Simulation summary

rev-vdW-DF2//r2SCAN+rVV10 run on bare Cu(111) surface, reaction Ru(EtCp)2 → C14H17Ru* + H* (by C-H scission; Ru(EtCp)2 = bis(ethylcyclopentadienyl)ruthenium) at a full inhibitor layer of pyridine (bound by pyridine → C5H4N* + ½ H2; 4.7 per nm²), less one molecule per cell,, in-plane cell area 1.48 nm² (remark: not checked against measurements) finished: reaction energy before product desorption, relative to the separated reactants = 0.97 eV
r2SCAN+rVV10 run on methyl-functionalized amorphous SiO2 (model of SiOCH) with 2.8 Si-CH3/nm² and 1.4 OH/nm², reaction O-H* + TiCl4 → O-TiCl3* + HCl, in-plane cell area 1.45 nm² (remark: not checked against measurements; one patch of a glass that a learned potential made; the slab may have a lower form) finished: reaction energy before product desorption, relative to the separated reactants = -0.50 eV, reaction energy to the fully separated products, referenced to the separated reactants = -0.19 eV, gaseous product desorption energy = 0.31 eV
rev-vdW-DF2 run on C6* (chain) → CCCC* + C2* on Ir(111), chain-C6: a chain of bare carbon atoms (remark: not checked against measurements) finished: ΔE of reaction with adsorbates at infinite separation = 0.78 eV
r2SCAN+rVV10//rev-vdW-DF2 run on the reaction CH3CHCH2* → CH2CHCH2* + H* on Si-terminated MnP-type RhSi(011) (axes b < a < c) (remark: not checked against measurements) finished: ΔE of reaction with adsorbates at infinite separation = -0.06 eV
rev-vdW-DF2 run on the reaction Co(CO)(NO)* → Co(CO)* + NO* on Al/Co-terminated CoAl(110) (remark: this method puts whole depositions too far uphill) finished: ΔE of reaction with adsorbates at infinite separation = 0.44 eV
r2SCAN+rVV10//rev-vdW-DF2 run on splitting of chemisorbed Si2H6 into adsorbed SiH3SiH2 and a hydrogen adatom on Si-terminated TaSi2(10-12) (remark: not checked against measurements; an adsorbate has partly split) finished: ΔE of reaction with adsorbates at infinite separation = -0.55 eV
HSE06-D3(BJ)//r2SCAN+rVV10 with a CCSD(T) cluster correction run on β-Si3N4(0001) with 6.0 NH2 and 6.0 NH per nm², reaction N-SiH2(NEt2)* + H → N-SiH(NEt2)* + H2 (hydrogen abstraction by a radical; following N-H* + SiH2(NEt2)2 → N-SiH2(NEt2)* + HNEt2; the grafted Si is bonded to one NH of the surface), 1.50 nm² cell (remark: not checked against measurements) finished: E_rxn (non-interacting reactants to non-interacting products) = -0.55 eV, ΔE_rxn from separated reactants to products still adsorbed on the surface = -0.62 eV, energy required to desorb the gaseous product = 0.07 eV
rev-vdW-DF2 run on elementary step C5H6* → C5H5* + H* on the Al/Rh-terminated (110) surface of RhAl (remark: not checked against measurements) finished: ΔE of reaction with adsorbates at infinite separation = 0.06 eV
rev-vdW-DF2//r2SCAN+rVV10 run on Ge(111), with one Cl on each top Ge atom, etch step (*Ge)3GeCl + H(g) → (*Ge)2GeHCl + *Ge• (H• breaking the Ge-Ge back bond), 1.25 nm² cell (remark: not checked against measurements; its electronic state is in doubt) finished: reaction energy with the separated reactants as the zero of energy = -0.91 eV
optB88-vdW//rev-vdW-DF2 run on dissociation of cyclo[CH2CH2CH2CHCHCH]* into chd* and H* on the Mo(110) surface, chd: 1,3-cyclohexadiene (remark: not checked against measurements) finished: ΔE of reaction with adsorbates at infinite separation = -0.38 eV
rev-vdW-DF2//r2SCAN+rVV10 run on otherwise clean Ge(001)-2×1, with one B atom as the first atom's partner in its dimer, reaction H* + H* → H2(g) (recombinative desorption) at neighbouring atoms of two dimers in one row (Ge-H and Ge-H), 2.56 nm² cell (remark: not checked against measurements) finished: reaction energy including product desorption = 0.66 eV, energy of reaction to the adsorbed products (desorption not included) = 0.63 eV, ΔE_des of the gaseous product = 0.03 eV
optB88-vdW//rev-vdW-DF2 run on RuCl(CO)3* → RuCl(CO)2* + CO* on Ru(0001) (remark: this method puts whole depositions too far uphill) finished: ΔE of reaction with adsorbates at infinite separation = 0.17 eV